Crystal & Symmetry & Case & Theory & Remark & Result \\
\hline
amorphous SiO2 with 4.1 OH per nm² & - & band of the bend of OH bonded to Si (mixed with the Si-O stretch of OH bonded to Si; motion of the slab's own bonds; the 4th highest in wavenumber of 4 such; 3 modes per cell), 1.5 nm² cell & r2SCAN+rVV10 & not checked against measurements; one small patch, and a learned potential made the glass; less sure, as it couples to atoms that were held & infrared intensity (per cell, field normal to the surface) 120 km/mol \\
N vacancy near the interface, SiO$_{2}$ on Si$_{3}$N$_{4}$ & - & z = 6.2 Å into a-Si$_{3}$N$_{4}$ (z = 0 at interface 2), bonding neighbors: 3 Si & TASK & one site in one model; shallow levels aren't counted; a nearby site is lower; a lower state of another sort isn't counted; includes a wider rearrangement of the stack & stable charge with the Fermi level at the VBM of amorphous Si3N4 3 e; stable charge with the Fermi level at the CBM of amorphous Si3N4 -4 e \\
aqueous reaction Si(OH)3(C≡CH) + HF → C2H2 + SiF(OH)3 & - & in pure water, 1 M undissociated molecules, continuum solvation only & LC-ωPBE-D3(BJ)/SMD//B3LYP-D4 & checked against only a few measurements; the continuum hydrates HF too weakly & Gibbs energy of reaction at 25 °C -99.8 kJ/mol \\
amorphous In-Ga-Zn-O (In:Ga:Zn = 1:1:4) & - & O atom (bonded to 1 In and 3 Zn; 3.97 Å from the defect) at an O vacancy holding one H (charge -1; as H on metal; the missing O was bonded to 1 In and 3 Zn; nearest metals Zn at 1.6 Å, Zn at 1.8 Å, In at 2.0 Å, Zn at 2.1 Å and Zn at 3.5 Å) & LAK on r2SCAN geometries & such values missed their lab check; a learned potential made the glass; it may ionize in a larger cell; metals trap two of the electrons, and in HSE06 such forms are almost never as stable as charge +1 & quadrupole coupling C_Q of ¹⁷O -3.63 MHz \\
surface reaction CH$_{3}$CN(ads) + O(ads) → CH$_{2}$CN(ads) + OH(ads) on Cu(111) & - & - & harmonic transition-state theory on RPBE//rev-vdW-DF2 & a lower minimum lies just before the saddle & log10 of the forward rate constant in s⁻¹ (200 °C, per site at unit coverages) 8.6; log10 of the forward rate constant in s⁻¹ (300 °C, per site at unit coverages) 9.1; log10 of the forward rate constant in s⁻¹ (400 °C, per site at unit coverages) 9.5 \\
polar orthorhombic (Pca21) ZrO2 with Sc on 6.25% of the cation sites and compensating vacancies on 1.56% of the O sites & - & (001) film at +3% biaxial strain, one quasi-random Zr30Sc2O63 cell, uniform polarization reversal with oxygen crossing the cation planes, through Pbcm & r2SCAN+rVV10 & this method missed its lab check; real films switch at far lower fields & intrinsic coercive field from the path's steepest slope (forward) 14.2 MV/cm; intrinsic coercive field from the path's steepest slope (backward) 13.9 MV/cm \\
TaPd$_{2}$ & #71 & single-crystalline, (100) top surface, I ∥ [010], specularity parameter p = 0 at all surfaces & r2SCAN + a Boltzmann size-effect model & not checked against measurements; its bulk resistivity comes from a calculation that missed its lab check & thin-film resistivity at 295 K (5 nm thick) 20.9 μΩ cm; thin-film resistivity at 295 K (10 nm thick) 16.9 μΩ cm; thin-film resistivity at 295 K (20 nm thick) 14.7 μΩ cm \\
wurtzite AlN & #186 & bromine at the nitrogen position (Br$_{\mathrm{N}}$), q = +2, defect density 1×10²⁰ cm⁻³, RTA at 300 K, without phonon-carrier scattering & PBEsol (partly with r2SCAN force constants) + T-matrix and Boltzmann transport & the same calculation in r2SCAN missed its lab check on dopants that give free carriers; the defect's scattering is probably a little low & phonon frequency (below which 50% of the heat is carried) 3.0 THz; phonon mean free path (below which 50% of the heat is carried) 230 nm \\
amorphous In-Ga-Zn-O (In:Ga:Zn = 2:1:2) & - & H atom (of a hydroxyl; nearest O at 0.985 and 1.74 Å; its O has In at 2.08 Å (which has 4 O), In at 2.15 Å (6 O)) at interstitial H (charge +1; as a hydroxyl; nearest metals Ga at 2.4 Å, In at 2.4 Å, In at 2.7 Å, Zn at 2.8 Å and Zn at 3.0 Å) & LAK on r2SCAN geometries & such values missed their lab check, which had only other elements; a learned potential made the glass & quadrupole coupling C_Q of ²H 0.231 MHz; field-gradient asymmetry η 0.07 \\
bare (100)-oriented TiN surface & - & ordered monolayer of the alkyne C6H10 (R-C≡CH → RCC* + ½ H2, R = butyl), 3.74 molecules per square nanometre, with 1 in the computational cell & BEEF-vdW on rev-vdW-DF2 geometries & not checked against measurements & reaction energy per molecule (from the uncoated surface and the gas, negative if favourable) -0.30 eV; work function of the uncoated surface 3.15 eV \\
oxygen vacancy near the a-Al$_{2}$O$_{3}$/a-InGaZnO$_{4}$ interface & - & layer: amorphous InGaZnO$_{4}$, distance from interface 1: 1.5 Å, bonded atoms: 1 Ga + 2 In, Fermi level: VBM of a-InGaZnO$_{4}$, reference: O$_{2}$ molecules & HISS & one site in one model; the carrier is trapped on other atoms nearby; not checked against measurements & formation energy (charge +1) 0.89 eV; formation energy (charge 0) 4.07 eV \\
diamond cubic Si & #227 & arsenic-vacancy pair (As$_{\mathrm{Si}}$–V$_{\mathrm{Si}}$), total spin moment of 1 μB in the 0 charge state and 0 μB in the -1 charge state & DFT-r2SCAN & the spin is unsure & mass-weighted displacement ΔQ between the charge states (0/-1) 4.07 amu^½ Å; largest displacement of an atom between the charge states (0/-1) 0.42 Å \\
wurtzite GaN with 33.3% La on the cation sublattice & - & film orientation (0001), -3% biaxial strain, Ga$_{32}$La$_{16}$N$_{48}$ simulation cell, one quasi-random structure & DFT (LDA) & the same calculation in HSE06 missed its lab check & theoretical band gap (counting any defect levels) 1.31 eV \\
gaseous SnH(NH3) & - & name: amminehydridotin & ωB97M-V//ωB97X-D3(BJ) & not checked against measurements & adiabatic ionization energy 6.08 eV \\
gas-phase dissociation Ga(allyl)3⁻ → Ga(allyl)2⁻ + allyl & - & - & ωB97M-V//ωB97X-D3(BJ) & not checked against measurements & dissociation energy at 0 K 1.33 eV \\
reaction Si(CH$_{3}$)$_{2}$(NH$_{2}$)(NHSiH$_{3}$) + HF → SiF(CH$_{3}$)$_{2}$(NH$_{2}$) + SiH$_{3}$(NH$_{2}$) in aqueous solution & - & in pure water, 1 M undissociated molecules, continuum solvation only & LC-ωPBE-D3(BJ)/SMD//B3LYP-D4 & checked against only a few measurements; the continuum hydrates HF too weakly & Gibbs energy of reaction at 25 °C -82.8 kJ/mol \\
isolated neutral Ni–Ge atom pair & - & head-on approach along the lowest potential curve found, at the stated c.m. energy & scalar-relativistic r2SCAN & not checked against measurements & distance of closest approach (at 1 eV) 1.622 Å; distance of closest approach (at 3 eV) 1.551 Å; distance of closest approach (at 10 eV) 1.408 Å; distance of closest approach (at 30 eV) 1.219 Å; distance of closest approach (at 100 eV) 0.990 Å; distance of closest approach (at 300 eV) 0.778 Å \\
cyclo[CCHCH(O)CH$_{2}$CH$_{2}$CH]* → cyclo[CCCH$_{2}$CH$_{2}$CH(O)CH]* + H* on Ru(0001) & - & - & optB88-vdW//rev-vdW-DF2 & the same calculation in rev-vdW-DF2 missed its lab check & activation barrier from the adsorbed reactant 0.53 eV \\
slab model of the orthorhombic Pbcn ZrO$_{2}$ (100) surface (free-standing, 8 cation layers) & - & indices based on a 5.0 × 5.6 × 5.2 Å unit cell, bare surfaces & r2SCAN+rVV10 & not checked against measurements; the Pbcn crystal isn't quite a minimum; it may have no barrier to the lower form; only metastable & mean bond length of O bound to 2 cations (at the surface) 1.98 Å; mean Bader charge of O bound to 2 cations (at the surface) -1.20 e; mean bond length of O bound to 4 cations (at the surface) 2.29 Å; mean Bader charge of O bound to 4 cations (at the surface) -1.39 e \\
HfO$_{2}$/SiO$_{2}$ (La-doped) on Si(001) & - & mean line of the regular O atoms inside the amorphous HfO2 in a stack & HSE06 ΔSCF & one small model of the interface; includes this model's interface dipole & core-level O 1s binding-energy shift (relative to the mean line inside the amorphous SiO2 on the channel's upper face) -2.17 eV \\
the aqueous cleavage of the Si-O bond of Si(OH)3-OSO2OH (a cluster model of SiO2 in sulfuric acid) by water (helped by H3PO4) & - & 3 further explicit waters, etchant at 1 mol/L, associative path & PBE0-D3(BJ)/SMD//B3LYP-D4 & this method missed its lab check & Gibbs energy of the reactant complex relative to the separated reactants (25 °C) -41.0 kJ/mol; Gibbs energy of the first transition state relative to the separated reactants (Si-O forms, 25 °C) 5.1 kJ/mol; Gibbs energy of the intermediate relative to the separated reactants (adduct, 25 °C) -13.3 kJ/mol; Gibbs energy of the second transition state relative to the separated reactants (Si-O breaks and H transfer, 25 °C) -12.4 kJ/mol; Gibbs energy of the product complex relative to the separated reactants (25 °C) -47.0 kJ/mol \\
monoclinic HfO$_{2}$ & - & migration of the ruthenium interstitial, path: the lowest for long-range travel within one plane, charge +1 & DFT-HSE06 & not checked against measurements & migration barrier 3.22 eV; migration volume (positive if pressure raises the barrier) 11.5 Å³ \\
an isolated pair of neutral He and Sc atoms & - & lowest electronic state found, classical scattering by the repulsive part of the potential, by centre-of-mass energy & scalar-relativistic LDA & not checked against measurements & momentum-transfer cross section (at 100 eV) 1.26 Å²; momentum-transfer cross section (at 300 eV) 0.576 Å²; momentum-transfer cross section (at 1000 eV) 0.210 Å²; momentum-transfer cross section (at 3000 eV) 0.0646 Å² \\
clean Rh(111) & - & reaction SiH2Cl* → SiH2* + Cl* (further dissociation; following SiH2Cl2 → SiH2Cl* + Cl*; the grafted Si is bonded to three Rh of the surface), 0.99 nm² surface cell & transition-state theory on r2SCAN+rVV10 & not checked against measurements; r2SCAN+rVV10's magnetism here may be an artefact & log10 of the rate constant of crossing the barrier in s⁻¹ (from the start of the path, 100 °C) 11.8; log10 of the rate constant of crossing the barrier in s⁻¹ (from the start of the path, 200 °C) 12.0; log10 of the rate constant of crossing the barrier in s⁻¹ (from the start of the path, 300 °C) 12.1; log10 of the rate constant of crossing the barrier in s⁻¹ (from the start of the path, 400 °C) 12.2 \\